Simulation summary

According to PBEsol, Ga3AgAs2Se2 (space group P-4m2, tetragonal) has an elastic stiffness coefficient c44 of 31.32 GPa, a Poisson's ratio (Voigt–Reuss–Hill average) of 0.314, a longitudinal wave speed c_L in a polycrystal of 4.253 km s⁻¹, a polycrystalline transverse sound velocity of 2.214 km s⁻¹ and a Debye characteristic temperature from elastic data of 257.3 K.